Calculated properties

Crystal  Symmetry  Functional  Result
Zr-Co-In compound Zr12Co6In  No. 204  r²SCAN  unsigned quadrupole coupling constant (QCC) of Co 67.3 MHz; max. NQR freq. (Co) 13.1 MHz; EFG tensor eigenvalue V_zz for In 0.00 ×10²¹ V/m²
GaSc4PSe2  No. 10  r²SCAN  unscreened Drude plasma frequency ħω_p 2.60 eV; minimum unscreened ħω_p over polarizations 2.41 eV; lowest plasmon excitation energy 17.64 eV; solar absorptance α_s (opaque) 56 %; daylight transmission at 10 nm thickness 41 %; hyperbolic bandwidth 0.00 eV
BaAuAl3  Cmcm  r²SCAN  shortest Au–Al distance 2.66 angstrom; shortest Ba–Al distance 3.39 angstrom
Ti3ON3  No. 217  r²SCAN  unscreened Drude plasma frequency ħω_p 2.06 eV; lowest plasmon excitation energy 12.24 eV; solar absorptance α_s (opaque) 65 %; daylight transmission at 10 nm thickness 58 %; mean imaginary part of the interband dielectric function from 800 to 2500 nm 16
NbCa2O3N  No. 36  HSE06  theoretical minimum direct band gap 4.46 eV; theoretical E_gap with SO coupling 4.32 eV
InHf4SiC2  No. 187  r²SCAN  average Hf Bader charge 1.67 e; average In Bader charge -0.94 e; average Si Bader charge -1.22 e; average C Bader charge -2.25 e
Sc2PdGa  Fm-3m  r²SCAN  real part of the dielectric function at 633 nm 2.1; dielectric loss factor ε″ at 633 nm wavelength 8.2
cesium lead tantalum chloride Cs2PbTa6Cl18  No. 148  r²SCAN shifted to the HSE06 gap  refractive index in the long-wavelength limit 2.33; optical permittivity ε_opt 5.42; n at 589 nm 3.97; long-wavelength birefringence 0.001; Δn at 589 nm 0.149; direct absorption onset at α = 1 μm⁻¹ 2.01 eV
lanthanum magnesium rhodium antimonide La2MgRh4Sb3  No. 115  r²SCAN  plasma frequency 2.82 eV; v_F,rms 3.53 ×10⁵ m/s; product of resistivity and mean free path 24.4 ×10⁻¹⁶ Ω m²; minimum unscreened plasma frequency 1.87 eV; plasma frequency along the direction where it is highest 3.19 eV; ρ_0λ along the best axis 19.1 ×10⁻¹⁶ Ω m²
potassium lanthanum protactinium sulfide K3La2PaS6  No. 12  r²SCAN+rVV10  formation energy -2.03 eV atom⁻¹
NaCaInBr6  P-31c  r²SCAN+rVV10  Bader volume averaged over Na sites 9.9 Å^3; Bader volume averaged over Ca sites 13.6 Å^3; Bader volume averaged over In sites 15.1 Å^3; Bader volume averaged over Br sites 39.4 Å^3
Y2H2Br3Cl  No. 156  r²SCAN+rVV10  ab-plane hole mass 2.0 mₑ; hole effective mass along c 1.4 mₑ
Sr-La-In compound SrLa3In2  No. 25  r²SCAN  average Sr Bader charge 1.13 e; average La Bader charge 0.94 e; average In Bader charge -1.98 e
NbBaAsO6  No. 149  r²SCAN  shortest As–O distance 1.85 angstrom; shortest Nb–O distance 1.99 angstrom; shortest Ba–O distance 2.71 angstrom
TlZnSO4Cl  No. 14  r²SCAN shifted to the HSE06 gap  refractive index in the long-wavelength limit 1.76; optical permittivity ε_opt 3.10; n at 589 nm 1.79; long-wavelength birefringence 0.036; Δn at 589 nm 0.037; Abbe number (ν_d) 40
sodium ytterbium copper fluoride NaYbCu2F8  No. 97  r²SCAN  ab-plane hole mass 16 mₑ; hole effective mass along c 45 mₑ
barium scandium fluoride BaSc2F8  No. 5  r²SCAN  Ba 5p orbital occupancy per atom 6.0; centre of gravity of the occupied Ba 5p states with respect to the top of the valence band -8.33 eV; Sc 3d orbital occupancy per atom 1.0; centre of gravity of the occupied Sc 3d states with respect to the top of the valence band -2.21 eV; F 2p orbital occupancy per atom 5.6; centre of gravity of the occupied F 2p states with respect to the top of the valence band -1.42 eV
LaPdGa3  Cmcm  r²SCAN  Ga 4s orbital occupancy per atom 1.1; normalized first moment of the occupied Ga 4s projected density of states about E_F -6.52 eV; Ga 4p orbital occupancy per atom 2.0; normalized first moment of the occupied Ga 4p projected density of states about E_F -3.18 eV
Ag-Zn-Ga compound Ag2ZnGa5  No. 12  r²SCAN  EFG tensor eigenvalue V_zz for Zn -3.45 ×10²¹ V/m²; η_Q(Zn) 0.10; unsigned quadrupole coupling constant (QCC) of Zn 10.2 MHz; max. NQR freq. (Zn) 3.05 MHz
Ta-Cr compound Ta4Cr9  No. 166  r²SCAN  magnetization M 0.00 μB/atom
Rh-Pd-Ga compound Rh5PdGa4  No. 123  r²SCAN  shortest Rh–Ga distance 2.50 angstrom; shortest Rh–Pd distance 2.79 angstrom
barium cobalt tantalum oxide Ba2CoTaO6  No. 139  r²SCAN+U  energy offset ΔE to the next same-spin valence band 0.00 eV
Ga3O3N  P1  r²SCAN shifted to the HSE06 gap  theoretical blueshift of the absorption onset from the bandgap 0.29 eV; direct absorption onset at α = 10 μm⁻¹ 4.76 eV; linear absorption coefficient (direct transitions, 589 nm) 0.00 per μm; ideal PCE at 0.5 μm absorber thickness (direct transitions only) 6.7 %
C28H26N4O6  No. 2  r²SCAN+rVV10  C 2p orbital occupancy per atom 2.7; centre of gravity of the occupied C 2p states with respect to the top of the valence band -4.99 eV; H 1s orbital occupancy per atom 0.6; centre of gravity of the occupied H 1s states with respect to the top of the valence band -6.63 eV; O 2p orbital occupancy per atom 4.7; centre of gravity of the occupied O 2p states with respect to the top of the valence band -3.62 eV